DFT results

Compound  Symmetry  Case  Functional  Remark  Result
Zr4S7Se  No. 8  -  rVV10  -  hole effective mass mh* harmonically averaged over directions 0.639 m₀; G_Hill 23.80 GPa; E_VRH 59.08 GPa; Poisson's ratio νH in the Hill approximation 0.241
Nb4WSe10  No. 8  neutral Se-site vacancy (site 3 of 10), 45-atom supercell  rVV10  doubtful: it relaxed to a cell whose proportions differ from the given one's by over 8%  density of states within about 0.4 eV of the Fermi energy 0.673 states/eV per atom
Ag6InAl  No. 148  -  r2SCAN+SOC  -  density of states within about 0.4 eV of the Fermi energy 0.262 states/eV per atom
Li2AlGaSe4  No. 111  -  PBEsol  -  calculated energy gap 1.47 eV
Pt2Zn4AlSi  -  slab model of the (11-20) surface, about 10 Å thick, orientation given in the ordered crystal's axes, with palladium in place of the outermost platinum  r2SCAN  doubtful  density of states within about 0.2 eV of the Fermi energy 0.290 states/eV per atom
hafnium indium carbide MAX phase  -  neutral C-site vacancy, 32-atom supercell  r2SCAN  -  density of states within about 0.4 eV of the Fermi energy 0.309 states/eV per atom
Ca5Pt2  No. 15  -  PBEsol  -  ΔEf -0.66 eV/atom
CaHgSn  No. 186  -  HSE06  doubtful: it includes the strain energy of another functional's geometry  ΔEf -0.57 eV/atom
BaAg2BSe4  I-42m  -  rev-vdW-DF2  -  density of states within about 0.4 eV of the Fermi energy 0.346 states/eV per atom
BaYBi(100)  No. 139  4.9 Å slab  LDA  doubtful: it includes the strain energy of another functional's geometry  surface energy σ 0.91 J/m2
YZnRhGe2(100)  No. 119  4.0 Å slab  LDA  -  WF 4.21 eV
Ag4Cu3Ni2  C2/m  -  PET-OMat-S (machine-learned potential)  -  G_Hill 28.94 GPa; E_VRH 80.28 GPa; maximum phonon frequency at Γ (simulation cell) 246.4 cm⁻¹; energy relative to the composition-weighted average of Ag4Cu5 and Ag4Ni5 in their C2/m forms 8.262 meV atom⁻¹; Poisson's ratio νH in the Hill approximation 0.387; polycrystalline longitudinal sound velocity 4.040 km/s
Au4C6Se5S  No. 1  -  HSE06  doubtful: it includes the strain energy of another functional's geometry  energy relative to the composition-weighted average of Au2C3S3 and Au2C3Se3 in their P-1 forms -1.978 meV atom⁻¹
A-type terbium(III) oxide(0001)  -  17.3 Å slab  PBEsol  -  mean nearest-neighbor separation 2.272 Å; slab thickness d between the centres of the outermost atoms 15.65 Å; shortest nearest-neighbor distance 2.202 Å
Y3Rh4In7  No. 2  -  vdW-DF-cx  -  density of states within about 0.4 eV of the Fermi energy 0.568 states/eV per atom
Hf2NiSi2  P4/mbm  -  HSE06  -  ΔEf -0.81 eV/atom